Calculated properties

Crystal & Symmetry & Theory & Result \\
\hline
Mn3Pd20P6 & Fm-3m & r2SCAN meta-GGA & magnetic moment 0.2 μB/atom \\
tetragonal CaPt$_2$Al$_9$ & I4$_1$/amd, No. 141 & r2SCAN meta-GGA & width of hyperbolic range 0.00 eV; mean interband ε2 from 800 to 2500 nm 60 \\